DFT-r2SCAN run on Sc4Ta2BC3 (space group #1) finished: average nearest-neighbor distance around B (CN = 6) = 2.334 Å
DFT-r2SCAN run on Sc4Ta2B3C (space group P1) finished: average nearest-neighbor distance around B (CN = 6) = 2.362 Å